DFT results

When a sheet of BiSbS3 (space group C2/m, No. 12) (1-layer) is calculated with HSEsol, the calculated bandgap is 1.87 eV.

We ran DFT (r2SCAN) on Ir2Co3 (space group Immm, No. 71) and found that its calculated bandgap is 0.00 eV.